At the r2SCAN+rVV10 level, a Si atom (bonded to H and 3 Cl, and to O of the surface) of intact adsorbed SiHCl3 on hydroxylated anatase TiO2(001), with 4.7 terminal OH per nm² (coverage 0.78 per nm²) (remark: the real surface's full reconstruction is left out) shows a d_Si-H of 1.46 Å, a Si-Cl bond length (min) of 2.05 Å, a d_max(Si–Cl) of 2.29 Å, an adsorbate–substrate bond distance d(Si–O) of 1.65 Å and a vertical distance above the highest heavy atom of the adsorbate-free surface of 0.9 Å.